Calculated properties

- one H$_2$ molecule on freestanding 1H-MoS$_2$ monolayer with a Mo-centred vacancy complex that removes all six bonded S: RPBE-D3(0) on r2SCAN+rVV10 geometries (remark: r2SCAN+rVV10 missed its lab check on the few such cases measured; the empty opening is metastable; one such state, which may not be the lowest) dissociative chemisorption energy with respect to the gas-phase reference -2.15 eV
- one Xe atom on free-standing monolayer h-BN with a 16-atom hole (four rings, fused as in pyrene) whose 10 rim atoms each carry one H, relaxed defect asymmetric between its two sides, one designated the upper: rev-vdW-DF2 on r2SCAN+rVV10 geometries (remark: r2SCAN+rVV10 missed its lab check on the few such cases measured; partly strain, at r2SCAN+rVV10's lattice constant; only a gas that has settled in a well meets a barrier) permeation transition-state energy relative to the gas phase -0.091 eV